First-principles data

Calculations on PbSnSTe [R3m, #160] with optB88-vdW yield a ΔH_f of -0.50 eV/atom.

Calculations on Hf2ZrSnH8 [R-3m, #166] (SL with (m, n) = (2, 2)) with r2SCAN yield a ΔH_f of -0.26 eV/atom.

With PBEsol, we obtain for MnP-type palladium monosilicide [Pnma, #62] a ΔH_f of -0.61 eV/atom. When PdSi (Pnma) is measured, the formation enthalpy is -57.7 kJ/mol (298 K).

Calculations on HgZnS2 [R3m, #160] with MACE-MPA-0 (machine-learned potential) yield a ΔH_f of -0.44 eV/atom.